First-principles data

At the PBE+D3(BJ) level, ScSbSe2Te (R3m, No. 160) (remark: doubtful: the gap is so narrow that the bands may be inverted) shows an average electron effective mass of 0.77 m0.
According to DFT-LDA, rhombohedral bismuth iodide (R-3, No. 148) has an average electron effective mass of 0.54 m0.
At the r2SCAN+D4 level, InGaSe2 (R3m) shows an average electron effective mass of 0.11 m0.
According to DFT (PBEsol), Ti2ZrSnO8 (I-4) has an average electron effective mass of 1.16 m0.